First-principles data

At the HSE06 level, an O vacancy in amorphous InGaZnO4 of low density (5.53 g/cm³) (168-atom sample no. 4) (remark: a learned potential made the glass; not checked against measurements; corrected for the glass's own relaxation) shows a long-range migration barrier from the deepest site (charge +2) of 1.21 eV.